Simulation summary

Calculations on orthorhombic PrNiH3 in Cmcm (compare: mixture) with DFT (LDA) (remark: 4f moments left out) yield a largest atomic magnetic moment in the local density approximation of 0.24 μB.